Computed values

Compound & Space group & Method & Minimum optical phonon frequency ω$_{min}$ at the Γ point (imaginary modes negative) [cm-1] \\
\hline
Hg1 Pb2 Sn1 Te4 & #166 & SevenNet-0 (machine-learned potential) & 20.36 \\